First-principles data

## diffusion of P along the Ru(0001)–TiN(111) coincidence boundary, TiN being N-terminated, 16:13 coincidence cell, rotation angle 13.9°, TiN strained by 0.3% and 0.3%
PBEsol results
remark: the same calculation in r2SCAN missed its lab check; an idealized interface
migration barrier of the P_Ru–V_Ru complex in the [2-1-10] direction: 1.44 eV
migration barrier of the P_Ru–V_Ru complex in the [01-10] direction: 1.44 eV
Em^[2-1-10] (P interstitial/interstitialcy): 2.04 eV
Em^[01-10] (P interstitial/interstitialcy): 2.04 eV